Computed values

Sn6Ge14As (Cm), close pair by DFT-PBEsol -> DOS within ~0.4 eV of EF 0.139 states/eV per atom
Ta3W3B4 (Cm) by r2SCAN+rVV10 -> DOS within ~0.4 eV of EF 0.301 states/eV per atom